Simulation summary

With DFT (PBEsol), we obtain for vacancy-mediated S diffusion on the O sublattice in rhombohedral perovskite LaAlO3 (path: the lowest for long-range travel, charge +2) (remark: rough, as the host's stress is far from linear; a rival form or path lies close; an unconfirmed saddle; not checked against measurements) an activation volume for migration (positive when the barrier increases with pressure) of 2.2 Å³, a rate of change of the diffusion barrier with equibiaxial tensile strain in the (001) plane of -75 meV/%, a minimum strain derivative of the migration barrier over orientations, uniaxial stress along [100] (tensile strain positive) of -78 meV/% and a max. dE_m/dε over orientations (uniaxial stress ∥ [100], tensile ε > 0) of 49 meV/%.
With DFT (r2SCAN), we obtain for vacancy-mediated N diffusion on the P sublattice in zinc-blende InP (path: the lowest for long-range travel, charge -1) (remark: a rival form or path lies close; this method missed its lab check) an activation volume for migration (positive when the barrier increases with pressure) of 9.1 Å³, a minimum ∂E_m/∂ε_biax over orientations, (001) plane, tensile strain positive of -164 meV/%, a dE_m/dε for in-plane biaxial strain, (001) plane (ε > 0 in tension, max. over orientations) of 46 meV/%, a minimum strain derivative of the migration barrier over orientations, uniaxial stress along [110] (tensile strain positive) of -108 meV/% and a max. dE_m/dε over orientations (uniaxial stress ∥ [110], tensile ε > 0) of 73 meV/%.
With DFT (r2SCAN), we obtain for N hopping between interstitial positions in cubic CaF2 (path: the lowest for long-range travel, charge -1) (remark: a rival form or path lies close; not checked against measurements) an activation volume for migration (positive when the barrier increases with pressure) of 5.1 Å³.
Calculations on Sn migration by the interstitial mechanism in zinc-blende GaP in F-43m (path: the lowest for long-range travel, charge +2) with hybrid DFT (HSE06) (remark: a rival form or path lies close; not checked against measurements) yield an activation volume for migration (positive when the barrier increases with pressure) of -0.7 Å³, a minimum ∂E_m/∂ε_biax over orientations, (001) plane, tensile strain positive of -17 meV/%, a dE_m/dε for in-plane biaxial strain, (001) plane (ε > 0 in tension, max. over orientations) of 48 meV/%, a minimum strain derivative of the migration barrier over orientations, uniaxial stress along [110] (tensile strain positive) of -11 meV/% and a max. dE_m/dε over orientations (uniaxial stress ∥ [110], tensile ε > 0) of 45 meV/%.
Calculations on Ru hopping between interstitial positions in diamond (C) (path: the lowest for long-range travel, charge 0) with DFT (r2SCAN) (remark: a change of spin could lower the barrier; a rival form or path lies close; this method missed its lab check) yield an activation volume for migration (positive when the barrier increases with pressure) of 0.9 Å³, a minimum ∂E_m/∂ε_biax over orientations, (001) plane, tensile strain positive of -355 meV/%, a dE_m/dε for in-plane biaxial strain, (001) plane (ε > 0 in tension, max. over orientations) of 180 meV/%, a minimum strain derivative of the migration barrier over orientations, uniaxial stress along [110] (tensile strain positive) of -215 meV/% and a max. dE_m/dε over orientations (uniaxial stress ∥ [110], tensile ε > 0) of 159 meV/%.
With hybrid DFT (HSE06), we obtain for Sb hopping between interstitial positions in bixbyite Y2O3 (path: the lowest for long-range travel, charge -1) (remark: a rival form or path lies close; not checked against measurements) an activation volume for migration (positive when the barrier increases with pressure) of -2.7 Å³, a minimum ∂E_m/∂ε_biax over orientations, (001) plane, tensile strain positive of -120 meV/%, a dE_m/dε for in-plane biaxial strain, (001) plane (ε > 0 in tension, max. over orientations) of 218 meV/%, a minimum strain derivative of the migration barrier over orientations, uniaxial stress along [110] (tensile strain positive) of -125 meV/% and a max. dE_m/dε over orientations (uniaxial stress ∥ [110], tensile ε > 0) of 168 meV/%.
With hybrid DFT (HSE06), we obtain for vacancy-mediated Li diffusion on the Mg sublattice in MgO in Fm-3m (path: the lowest for long-range travel, charge -3) (remark: the pair may not be bound; a rival form or path lies close; not checked against measurements) an activation volume for migration (positive when the barrier increases with pressure) of 5.7 Å³, a minimum ∂E_m/∂ε_biax over orientations, (001) plane, tensile strain positive of -93 meV/%, a dE_m/dε for in-plane biaxial strain, (001) plane (ε > 0 in tension, max. over orientations) of -74 meV/%, a minimum strain derivative of the migration barrier over orientations, uniaxial stress along [110] (tensile strain positive) of -113 meV/% and a max. dE_m/dε over orientations (uniaxial stress ∥ [110], tensile ε > 0) of 24 meV/%.
With hybrid DFT (HSE06), we obtain for Be hopping between interstitial positions in θ-Al2O3 in C2/m (path: the lowest for long-range travel along one line, charge +2) (remark: a rival form or path lies close; not checked against measurements) an activation volume for migration (positive when the barrier increases with pressure) of -0.8 Å³, a rate of change of the diffusion barrier with equibiaxial tensile strain in the (001) plane of 123 meV/% and a slope of the hopping barrier versus tensile strain for uniaxial loading along [100] of 107 meV/%.